Calculated properties

Calculations on Ni₂GeSi (space group Pmn2₁, No. 31) ([001] axis strained uniaxially by -1.2%) with GGA-PBE yield a distance from germanium to the furthest atom in its first coordination sphere of 2.781 angstrom and an average transverse strain of 0.368 %.
Calculations on Zn₂GeSiN₄ (space group P2₁, No. 4) ([100] axis strained uniaxially by -2%) with GGA-PBE yield a distance from germanium to the furthest atom in its first coordination sphere of 1.870 angstrom and an average transverse strain of 0.491 %.
With GGA-PBEsol, we obtain for SnGeO₄ (space group Cmmm, No. 65) ([100] axis strained uniaxially by +1.5%) a distance from germanium to the furthest atom in its first coordination sphere of 1.937 angstrom and an average transverse strain of -0.253 %.
With GGA-PBE, we obtain for CuCo₂Ge₂ (space group Pmma, No. 51) (+1.6% (100) biaxial strain) a distance from germanium to the furthest atom in its first coordination sphere of 2.681 angstrom and an εzz (z normal to the (100) plane) of -1.024 %.
With GGA-PBEsol, we obtain for orthorhombic magnesium germanium nitride (space group Pna2₁, No. 33) ([001] axis strained uniaxially by +0.75%) a distance from germanium to the furthest atom in its first coordination sphere of 1.876 angstrom and an average transverse strain of -0.167 %.
With r²SCAN, we obtain for Ge6SeTe5 (space group Cm) (+1% biaxial strain in the (001) plane) a distance from germanium to the furthest atom in its first coordination sphere of 3.371 angstrom and an εzz (z normal to the (001) plane) of -0.831 %.
Calculations on GeSi₂O₆ (space group C2, No. 5) (-2.4% (001) biaxial strain) with GGA-PBEsol yield a distance from germanium to the furthest atom in its first coordination sphere of 1.742 angstrom and an εzz (z normal to the (001) plane) of 0.882 %.
Calculations on ZrPt₃Si₃Ge (space group Pm, No. 6) (under 12 GPa pressure) with GGA-PBEsol yield a distance from germanium to the furthest atom in its first coordination sphere of 2.751 angstrom and a relative volume variation of -6.636 %.
Calculations on Ni₃GeSi₂ (space group P2₁/m, No. 11) (-1% (001) biaxial strain) with GGA-PBEsol yield a distance from germanium to the furthest atom in its first coordination sphere of 2.709 angstrom and an εzz (z normal to the (001) plane) of 1.062 %.
Calculations on FeGeSi (space group Ima2, No. 46) with GGA-PBE yield a distance from germanium to the furthest atom in its first coordination sphere of 2.525 angstrom.
Calculations on Mg2GeSnO6 (space group Cc) (+1.5% biaxial strain in the (100) plane) with r²SCAN yield a distance from germanium to the furthest atom in its first coordination sphere of 1.807 angstrom and an εzz (z normal to the (100) plane) of -0.957 %.
Calculations on GeSi₃O₈ (space group Cmmm, No. 65) with GGA-PBEsol yield a distance from germanium to the furthest atom in its first coordination sphere of 1.896 angstrom.
With GGA-PBE, we obtain for germanium diselenide (space group Fdd2, No. 43) a distance from germanium to the furthest atom in its first coordination sphere of 2.405 angstrom.
Calculations on Sn₃Si₃C₄Ge₂ (space group Cm, No. 8) (+3% (001) biaxial strain) with GGA-PBEsol yield a distance from germanium to the furthest atom in its first coordination sphere of 2.632 angstrom and an εzz (z normal to the (001) plane) of -2.168 %.
Calculations on SnSi₄Ge₅ (space group Cm, No. 8) ([001] axis strained uniaxially by +0.8%) with GGA-PBEsol yield a distance from germanium to the furthest atom in its first coordination sphere of 2.635 angstrom and an average transverse strain of -0.138 %.
Calculations on SnGe₅ (space group Imm2, No. 44) (+2.4% (100) biaxial strain) with GGA-PBEsol yield a distance from germanium to the furthest atom in its first coordination sphere of 2.686 angstrom and an εzz (z normal to the (100) plane) of -1.196 %.
With GGA-PBEsol, we obtain for Ge₅Si₇ (space group Cm, No. 8) (+1% (001) biaxial strain) a distance from germanium to the furthest atom in its first coordination sphere of 2.476 angstrom.
Calculations on HfGeW₂O₁₀ (space group Pmm2, No. 25) with GGA-PBEsol yield a distance from germanium to the furthest atom in its first coordination sphere of 1.943 angstrom.
With GGA-PBEsol, we obtain for NbSi₃C₂Ge₂ (space group Amm2, No. 38) (under 10 GPa pressure) a distance from germanium to the furthest atom in its first coordination sphere of 2.510 angstrom and a relative volume variation of -6.735 %.
Calculations on Ba2PbGeF12 (space group C2/m) (-3% uniaxial strain along [010]) with GGA-PBEsol yield a distance from germanium to the furthest atom in its first coordination sphere of 1.823 angstrom and an average transverse strain of 1.180 %.
With r²SCAN, we obtain for Sn₃GeSi₂N₈ (space group Pm, No. 6) (-0.75% (100) biaxial strain) a distance from germanium to the furthest atom in its first coordination sphere of 1.878 angstrom and an εzz (z normal to the (100) plane) of 0.537 %.
Calculations on GeSi₂N₄ (space group Pm, No. 6) (-1.5% (001) biaxial strain) with GGA-PBEsol yield a distance from germanium to the furthest atom in its first coordination sphere of 1.827 angstrom and an εzz (z normal to the (001) plane) of 1.175 %.
With r²SCAN, we obtain for ZrTi₉Ge₆ (space group Amm2, No. 38) (under 6 GPa pressure) a distance from germanium to the furthest atom in its first coordination sphere of 3.049 angstrom and a relative volume variation of -3.912 %.
With GGA-PBE, we obtain for Pt₂GeSi (space group Pmn2₁, No. 31) (-0.5% (010) biaxial strain) a distance from germanium to the furthest atom in its first coordination sphere of 2.996 angstrom and an εzz (z normal to the (010) plane) of 0.588 %.
With GGA-PBEsol, we obtain for SiGe (space group Pmma, No. 51) (-2% (100) biaxial strain) a distance from germanium to the furthest atom in its first coordination sphere of 2.421 angstrom and an εzz (z normal to the (100) plane) of 1.082 %.
With r²SCAN, we obtain for Sn₃Si₃C₂Ge₄ (space group Pmm2, No. 25) (-2% (100) biaxial strain) a distance from germanium to the furthest atom in its first coordination sphere of 2.554 angstrom and an εzz (z normal to the (100) plane) of 1.815 %.
With DFT-LDA, we obtain for GeSi₄C (space group Imm2, No. 44) ([001] axis strained uniaxially by +1%) a distance from germanium to the furthest atom in its first coordination sphere of 2.328 angstrom and an average transverse strain of -0.290 %.
Calculations on Ge₂STe (space group Pm, No. 6) (-1.6% (001) biaxial strain) with GGA-PBE yield a distance from germanium to the furthest atom in its first coordination sphere of 2.538 angstrom and an εzz (z normal to the (001) plane) of -0.003 %.
With r²SCAN, we obtain for Pt₄Pd₂GeSi₂ (space group Immm, No. 71) ([010] axis strained uniaxially by -1.5%) a distance from germanium to the furthest atom in its first coordination sphere of 2.549 angstrom and an average transverse strain of 0.643 %.
With GGA-PBEsol, we obtain for GeSiN₂O (space group Cc, No. 9) ([010] axis strained uniaxially by +1%) a distance from germanium to the furthest atom in its first coordination sphere of 1.836 angstrom and an average transverse strain of -0.135 %.
With r²SCAN, we obtain for Sc₃Co₂Ge₃ (space group Cmcm, No. 63) (-1% (001) biaxial strain) a distance from germanium to the furthest atom in its first coordination sphere of 2.461 angstrom and an εzz (z normal to the (001) plane) of 0.851 %.
Calculations on SiGe₇ (space group Amm2, No. 38) with GGA-PBE yield a distance from germanium to the furthest atom in its first coordination sphere of 2.502 angstrom.